Simulation summary

Q: What does r2SCAN meta-GGA give for LuAu$_2$In intermetallic (Fm$\bar{3}$m)?
A: The E$_f$ is -0.73 eV/atom.

Task: estimate the HSE06 hybrid DFT result for MgMnSb2S4Br2 (C2/m).
Answer: calculated energy gap 2.33 eV

Q: What does r2SCAN meta-GGA give for Sr3Ga10GeO20 (C2/m)?
A: The principal component of the electric field gradient at the germanium site is -5.00 ×10²¹ V/m², the quadrupole asymmetry parameter for germanium is 0.03, the absolute value of eQV_zz/h at the germanium nucleus is 23.7 MHz and the maximum germanium nuclear quadrupole resonance (NQR) frequency is 3.95 MHz.

Q: What does r2SCAN+rVV10 give for BaAg4Br6 (I-42m)?
A: The mean Bader charge on silver atoms is 0.47 e, the mean Bader charge on barium atoms is 1.59 e and the mean Bader charge on bromine atoms is -0.58 e.